Computed values

DFT-PBE gives BAlAsSb in Pmm2 a mean density of states in a window of roughly ±0.4 eV centred on EF of 0.101 states/eV per atom. DFT-PBEsol predicts that hexagonal ReB2 has a mean density of states in a window of roughly ±0.4 eV centred on EF of 0.228 states/eV per atom. DFT (LDA) predicts that TaMoS2Se2 in P-6m2, no. 187 has a mean density of states in a window of roughly ±0.4 eV centred on EF of 0.454 states/eV per atom. DFT (LDA) gives CaTaFe4 in F-43m, no. 216 a mean density of states in a window of roughly ±0.4 eV centred on EF of 0.991 states/eV per atom, a spin polarization near the Fermi level of -7.19 % and a highest spin magnetic moment among all atomic sites of 1.488 μ_B. TPSS gives V_Ta^× in TaWMoN3 in P3m1, no. 156 (24-atom cell) a mean density of states in a window of roughly ±0.4 eV centred on EF of 0.351 states/eV per atom. DFT-PBEsol gives N_O in rutile WO2 in P42/mnm, no. 136 (6.25% N) a mean density of states in a window of roughly ±0.4 eV centred on EF of 0.308 states/eV per atom. DFT (LDA) gives V_Si^× (site 2 of 5) in SnSi5C4Ge2 in P1, no. 1 (24-atom cell) a mean density of states in a window of roughly ±0.4 eV centred on EF of 0.151 states/eV per atom. rev-vdW-DF2 predicts that PtSiCSn in R3m, no. 160 has a mean density of states in a window of roughly ±0.4 eV centred on EF of 0.325 states/eV per atom. DFT-PBEsol predicts that TiRuGe in P4/nmm, no. 129 has a mean density of states in a window of roughly ±0.4 eV centred on EF of 0.550 states/eV per atom. DFT-PBE gives V_Ta^× in half-Heusler TaCoSb (24-atom cell) (remark: doubtful) a mean density of states in a window of roughly ±0.4 eV centred on EF of 0.550 states/eV per atom. MS2 predicts that Te_As in SrAg4AsSb in R3m, no. 160 (1 in 4) has a mean density of states in a window of roughly ±0.4 eV centred on EF of 0.179 states/eV per atom. WC predicts that L12 AgAu3 has a mean density of states in a window of roughly ±0.4 eV centred on EF of 0.276 states/eV per atom and a ΔH_mix from the Fm-3m end members Ag and Au of -47.36 meV atom⁻¹. PBE+D3(BJ) predicts that Mg5Al3 in Amm2, no. 38 has a mean density of states in a window of roughly ±0.4 eV centred on EF of 0.411 states/eV per atom. DFT-PBE predicts that Fe_Ni (next to 6 Co and 6 Ni) in IrCo2Ni in P3m1, no. 156 (25% Fe) has a mean density of states in a window of roughly ±0.4 eV centred on EF of 1.236 states/eV per atom, a spin polarization near the Fermi level of -25.58 %, a net μ_spin per cell of 18.63 μ_B and a highest spin magnetic moment among all atomic sites of 2.514 μ_B. PBE+rVV10L predicts that Ge_Si (next to 6 Co and 3 Ti) in TiCoSi in P-62m, no. 189 (16.7% Ge) has a mean density of states in a window of roughly ±0.4 eV centred on EF of 0.741 states/eV per atom. DFT-PBE predicts that Hf3ZrN2 in Amm2, no. 38 has a mean density of states in a window of roughly ±0.4 eV centred on EF of 0.441 states/eV per atom. PBE+U predicts that O_N in Ti2CN in C2/m, no. 12 (25% O) has a mean density of states in a window of roughly ±0.4 eV centred on EF of 0.342 states/eV per atom. DFT-PBEsol gives V_Hf^× (site 1 of 2) in Hf3Zr2N5 in R-3m, no. 166 (40-atom cell) a mean density of states in a window of roughly ±0.4 eV centred on EF of 0.280 states/eV per atom. DFT-PBE gives Si substituting for Ge in simple cubic Ge in Pm-3m (1 in 32) a mean density of states in a window of roughly ±0.4 eV centred on EF of 0.478 states/eV per atom. PW91 gives WSiC2 in P3m1, no. 156 a mean density of states in a window of roughly ±0.4 eV centred on EF of 0.383 states/eV per atom. DFT-PBEsol gives Sn_Hf (site 2 of 2) in Hf4ZrN5 in I4/mmm, no. 139 (12.5% Sn) a mean density of states in a window of roughly ±0.4 eV centred on EF of 0.307 states/eV per atom. DFT (LDA) gives V_Se^× (4-fold site) in BaFe2Se3 in Cmcm, no. 63 (24-atom cell) (remark: doubtful) a mean density of states in a window of roughly ±0.4 eV centred on EF of 0.762 states/eV per atom, a spin polarization near the Fermi level of -2.97 %, a net μ_spin per cell of 5.421 μ_B and a highest spin magnetic moment among all atomic sites of 1.963 μ_B. DFT-PBE predicts that In_Au in hcp Au in P63/mmc, no. 194 (1 in 36) (remark: doubtful) has a mean density of states in a window of roughly ±0.4 eV centred on EF of 0.304 states/eV per atom. DFT-PBEsol gives Si_C in Cr3TaCN3 in P3m1, no. 156 (1 in 4) a mean density of states in a window of roughly ±0.4 eV centred on EF of 0.496 states/eV per atom. DFT (r2SCAN) predicts that N_i^× in C15 ScNi2 (24-atom cell) has a mean density of states in a window of roughly ±0.4 eV centred on EF of 0.655 states/eV per atom. DFT-PBEsol predicts that Al_Sn in delta-AuSn (12.5% Al) has a mean density of states in a window of roughly ±0.4 eV centred on EF of 0.341 states/eV per atom. LAK predicts that O_i^× in PdTe2 in P-3m1, no. 164 (27-atom cell) has a mean density of states in a window of roughly ±0.4 eV centred on EF of 0.402 states/eV per atom. DFT (r2SCAN) gives N_C (next to 6 Zr) in Hf2Zr2WC5 in R-3m, no. 166 (6.67% N) (remark: doubtful: the cells may differ in a second way, such as a distortion that only some of them made, so their differences needn't come from the stated change) a mean density of states in a window of roughly ±0.4 eV centred on EF of 0.195 states/eV per atom. DFT-PBEsol gives Sn_Si in SiAl7 in P4/mmm, no. 123 (1 in 8) a mean density of states in a window of roughly ±0.4 eV centred on EF of 0.417 states/eV per atom. DFT-PBEsol gives HfZr3C2N2 in Cmmm, no. 65 a mean density of states in a window of roughly ±0.4 eV centred on EF of 0.255 states/eV per atom. DFT-PBE gives Al3V3N8 in P-6, no. 174 (remark: doubtful: the average over energy may be far from the value at the Fermi level itself, and can even change the other way) a mean density of states in a window of roughly ±0.4 eV centred on EF of 0.158 states/eV per atom. DFT (r2SCAN) predicts that a neutral K interstitial in KCu4S3 in P4/mmm (32-atom cell) (remark: doubtful) has a mean density of states in a window of roughly ±0.4 eV centred on EF of 0.336 states/eV per atom.